{"formula": "Pb2BiInS5", "sg": "Cmc21", "case": "on the lattice of Ba2BiInS5", "xc": "HSE06", "computed band gap [eV]": 2.03}
{"formula": "A15 V3Ge", "sg": "Pm-3n, cubic", "xc": "HSE06", "computed band gap [eV]": 0.00, "experimental value": "band gap = 0 eV (A15, a metal, no gap)"}
{"formula": "monoclinic CuAl6", "sg": "C2/m, monoclinic", "xc": "WC", "computed band gap [eV]": 0.00}
{"formula": "monoclinic Mg4SSe2Te", "sg": "C2, monoclinic", "xc": "r²SCAN", "computed band gap [eV]": 2.91}